{"compound": "Cu2 Sc1 Zn1", "space_group": "Fm3̄m, no. 225", "method": "PBEsol", "DOS near E_F (about ±0.4 eV) [states/eV per atom]": 0.548}
{"compound": "Co3 O4 Sr1", "space_group": "Cmmm, no. 65", "method": "MACE-MPA-0 (machine-learned potential)", "remark": "without LO-TO splitting", "highest phonon wavenumber at q = 0 (without LO–TO splitting) [cm⁻¹]": 426}
{"compound": "Co2CuAl3", "space_group": "P3m1", "method": "SevenNet-0 (machine-learned potential)", "remark": "without LO-TO splitting", "highest phonon wavenumber at q = 0 (without LO–TO splitting) [cm⁻¹]": 352}
{"compound": "Fe3 Sn4", "space_group": "C2/m, no. 12", "system": "P = 3 GPa", "method": "PBEsol", "DOS near E_F (about ±0.4 eV) [states/eV per atom]": 0.700, "maximum atom-resolved spin moment [Bohr magnetons]": 2.029}
{"compound": "K2 Sb2 Se3 Te1", "space_group": "P1, no. 1", "system": "in the unit cell of Rb₂Sb₂TeSe₃", "method": "LDA", "remark": "doubtful", "harmonic mean of the directional hole effective masses [m_e]": 1.976}
{"compound": "Ca1 Ge1 Pd2 Si1", "space_group": "P4/nmm, no. 129", "method": "PBEsol", "remark": "without LO-TO splitting", "highest phonon wavenumber at q = 0 (without LO–TO splitting) [cm⁻¹]": 356}
{"compound": "Au4 Pt1 Y1", "space_group": "F4̄3m, no. 216", "method": "r²SCAN", "E_f [eV per atom]": -0.46}
{"compound": "C6Cl2N2S4", "space_group": "P21/c", "system": "+2.4% biaxial strain in the (001) plane", "method": "HSE06+D3", "calculated direct band gap [eV]": 1.603, "harmonic mean of the directional hole effective masses [m_e]": 4.306}